Computed values

| crystal | space group | case | method | result |
|---|---|---|---|---|
| GaAl5As6 | P-4m2 | Ge substituting for Ga, 1 in 4 | r²SCAN | lattice constant a 4.028 Å; cell parameter along the c axis 17.00 Å; average distance from the dopant site to its 4 nearest neighbors 2.525 Å; per-atom volume change ΔV/V0 0.513 % |
| güggenite (MgCu2O3) | - | As_O center (4-fold site), 1/24 substitution | r²SCAN | lattice constant a 4.173 Å; cell length b 9.353 Å; cell parameter along the c axis 3.172 Å; average distance from the dopant site to its 4 nearest neighbors 2.322 Å; per-atom volume change ΔV/V0 3.611 % |